Computed values

| Crystal | Space group | System | Functional | Result |
|---|---|---|---|---|
| Ag2 Br1 Cl2 Li1(11-20) slab | No. 156 | slab thickness = 3.8 Å | LAK | ionisation energy 6.57 eV |
| Ge1 Li6 Mo1 O8 | No. 3 | F on the O site (next to 5 Li and 1 Mo), 12.5% F doping | GGA-PBE | M_tot per cell 1 μB |